Calculated properties

According to r²SCAN on HSE06 geometries, vanadium replacing Si complexed with antisite C on the Si sublattice in 4H-SiC [P63mc] (4H polytype, charge -1, spin 1, on the quasi-cubic site of Si and the quasi-cubic site of Si, about C1 symmetry, nucleus: C with 4 C at 1.61 to 1.68 Å, part of the defect, 3.06 Å from the atom with the most spin) has an integrated spin magnetization in the atom's Voronoi volume of 0.021 electrons.
At the r²SCAN on HSE06 geometries level, the Ti–N complex (TiHf–NO) in ferroelectric orthorhombic HfO2 (charge 0, spin 1/2, on the O site with 3 Hf at a mean 2.10 Å, about C1 symmetry, nucleus: Hf with 6 O at 2.03 to 2.24 Å and 1 N at 2.26 Å, 2.26 Å from the atom with the most spin) (remark: this charge is never the stable one; the electron may be partly the host's own) shows an integrated spin magnetization in the atom's Voronoi volume of -0.006 electrons.
According to HSE06, the Ti–Hf complex (TiAl–HfAl) in wurtzite AlN (charge -1, spin 3/2, about C1 symmetry, nucleus: Ti with 4 N at 2.07 to 2.18 Å, part of the defect and with the most spin) (remark: the ground state is unsure) has an integrated spin magnetization in the atom's Voronoi volume of 1.672 electrons, a site-projected net spin of s character (PAW sphere) of 0.022 electrons, an integrated p spin density inside the atomic PAW sphere of 0.043 electrons and a d-orbital spin population in the atom's PAW sphere of 1.375 electrons.
At the r²SCAN on HSE06 geometries level, the F–Se complex (F_i–Se_Si) in c-Si (charge 0, spin 1/2, about Cs symmetry, nucleus: Si with 4 Si at 2.36 to 2.37 Å, 5.83 Å from the atom with the most spin, mean of 6 alike) (remark: probably depends on the cell's size; sensitive to the k-mesh) shows an integrated spin magnetization in the atom's Voronoi volume of 0.006 electrons.